Formula; Symmetry; System; Theory; Remark; Result
ZnMnInS₄; #74; at a temperature of 600 K; r²SCAN; -; "median free path of the heat carriers 34 nm; median group velocity of heat-carrying phonons 2.9 km/s; median τ of heat-carrying phonons 11 ps"
NaBa₄CuO₄(CO₃)₂; #121; -; r²SCAN; -; formation enthalpy -2.30 eV atom⁻¹
SrCuO₂(O₂); #2; -; r2SCAN and HSE06; -; "optical permittivity ε_opt 4.30; ionic contribution to the dielectric constant 4.23; refraction index 2.07; birefringence Δn 0.611; R (below Eg) 0.122; optical polarizability 9.93 Å³ per formula unit"
Ga₂TeS₂; #109; at a temperature of 600 K; r2SCAN+rVV10; -; "median free path of the heat carriers 77 nm; median group velocity of heat-carrying phonons 2.0 km/s; median τ of heat-carrying phonons 29 ps"
HfNiP; Pnma; -; r²SCAN; -; average volume per atom 13.7 Å³/atom
K₃NaTh₂O₆; #15; at a temperature of 300 K; r²SCAN; -; "wavenumber below which modes carry 50% of the heat in a polycrystal with 100 nm grains 51 cm^-1; wavenumber below which modes carry 90% of the heat in a polycrystal with 100 nm grains 323 cm^-1"
TlBiP₂S₆; #4; -; r²SCAN; -; "hole Fröhlich parameter αh 3.89; hole polaron binding energy 73 meV; ⟨ħω_LO⟩ 18 meV"
ErSF; P4/nmm; -; r²SCAN; -; "largest phonon frequency in the Brillouin zone 437 cm^-1; frequency of the highest longitudinal optical (LO) mode at the Γ point 433 cm^-1; arithmetic mean of the phonon frequencies 224 cm^-1; Debye temperature ΘD based on the mean phonon frequency ⟨ω⟩ 429 K; maximum phonon gap width Δω_max 7 cm^-1; vibrational zero-point energy 41.6 meV atom⁻¹"
Sr₃Sn₂O₇; #63; -; r²SCAN; has imaginary modes; "optical permittivity ε_opt 3.76; refraction index 1.94; birefringence Δn 0.019; R (below Eg) 0.102; optical polarizability 19.5 Å³ per formula unit; highest longitudinal-optic (LO) polar mode frequency 761 cm^-1"
Na₃RuO₄; #12; -; r²SCAN; -; "phonon free energy at 50 K 60 meV atom⁻¹; phonon free energy at 100 K 59 meV atom⁻¹; phonon free energy at 200 K 50 meV atom⁻¹; phonon free energy at 298 K 33 meV atom⁻¹; phonon free energy at 600 K -56 meV atom⁻¹; phonon free energy at 1000 K -231 meV atom⁻¹"
ordered In₀.₅Al₀.₅Se; #140; at a temperature of 600 K; r2SCAN+rVV10; -; "cubic force at classical thermal amplitudes (% of harmonic) 26; four-phonon percentage of the total scattering rate of heat-carrying phonons 32; percentage of lattice thermal conductivity from wave-like tunnelling 13"
copper(II) oxide; #87; -; r²SCAN; -; "mean onsite force constant of the copper atoms 213 N/m; mean onsite force constant of the oxygen atoms 186 N/m"